amorphous aluminum silicon yttrium oxide (Al0.61Si0.22Y0.17O1.61); r2SCAN meta-GGA (remark: a learned potential made the glass); static dielectric constant 8.75
amorphous lanthanum titanium tantalum hafnium oxide (La0.41Ti0.29Ta0.21Hf0.09O1.9); r2SCAN meta-GGA (remark: a learned potential made the glass); static dielectric constant 23.2
a-MgSiON (21.7 at.% Mg, 21.7 at.% Si, 39.6 at.% O and 17 at.% N); r²SCAN with HSE06's shift (remark: a learned potential made the glass); computed Tauc gap 4.84 eV; refractive index at 633 nm 1.715
amorphous Si60La40 oxynitride with 25% N; r2SCAN meta-GGA (remark: a learned potential made the glass); static dielectric constant 13.3
amorphous Ta34Cu26Hf24Ti16; r2SCAN meta-GGA (remark: a learned potential made the glass); density 12.27 g/cm³; mean coordination 12.4; mean bond length 2.915 Å; formation energy 0.0990 eV/atom
amorphous lanthanum niobium barium oxide (La0.5Nb0.37Ba0.13O1.805); r²SCAN+rVV10 (remark: a learned potential made the glass); density 5.578 g/cm³; Young's modulus 63.1 GPa; mean coordination of the cations 6.55; mean bond length 2.369 Å; formation energy -3.39 eV/atom
a-Te-S-Ge (38 at.% S and 19 at.% Ge, balance Te); r²SCAN with HSE06's shift (remark: a learned potential made the glass); refractive index at 1550 nm 3.280
a-Sb-S-Se-Ge (42 at.% S, 8 at.% Se and 7 at.% Ge, balance Sb); r2SCAN meta-GGA (remark: a learned potential made the glass); static dielectric constant 20.4
amorphous zinc magnesium germanium oxide (Zn0.67Mg0.25Ge0.08O1.08); r²SCAN+rVV10 (remark: a learned potential made the glass); density 4.851 g/cm³; Young's modulus 97.6 GPa; mean coordination of the cations 4.23; mean bond length 1.972 Å; formation energy -1.89 eV/atom
a-Se-Te-Ge-Sb (29 at.% Te, 21 at.% Ge and 15 at.% Sb, balance Se); r2SCAN meta-GGA (remark: a learned potential made the glass); static dielectric constant 19.8
a-SiYLaON (20.3 at.% Si, 16.3 at.% Y, 4.1 at.% La, 35.6 at.% O and 23.7 at.% N); r2SCAN meta-GGA (remark: a learned potential made the glass); static dielectric constant 13.8
a-Sb-Se-As (39 at.% Se and 11 at.% As, balance Sb); r²SCAN with HSE06's shift (remark: a learned potential made the glass; this method failed a lab check: Tauc gap, between like materials); computed Tauc gap 0.652 eV
a-Te-Ge-As-S (30 at.% Ge, 20 at.% As and 13 at.% S, balance Te); r²SCAN+rVV10 (remark: a learned potential made the glass); density 4.883 g/cm³; Young's modulus 23.9 GPa; mean coordination 2.83; mean bond length 2.545 Å; formation energy 0.00993 eV/atom
amorphous boron calcium silicon aluminum oxide (B0.5Ca0.22Si0.2Al0.08O1.49); r2SCAN meta-GGA (remark: a learned potential made the glass); static dielectric constant 5.93
amorphous W50B37Si8Ta5; r2SCAN meta-GGA (remark: a learned potential made the glass); density 14.49 g/cm³; mean coordination 11.0; mean bond length 2.582 Å; formation energy 0.00777 eV/atom
amorphous silicon lanthanum titanium oxide (Si0.52La0.38Ti0.1O1.81); r²SCAN with HSE06's shift (remark: a learned potential made the glass); computed Tauc gap 4.68 eV; refractive index at 633 nm 1.812